Computed values

Calculations on Mg<sub>5</sub>Pd<sub>4</sub>Sn (space group P4/mmm) with r2SCAN yield a Pd-4d N(E<sub>F</sub>) per eV per Pd atom of 0.17, a Sn-5s N(E<sub>F</sub>) per eV per Sn atom of 0.085 and a Sn-5p N(E<sub>F</sub>) per eV per Sn atom of 0.41.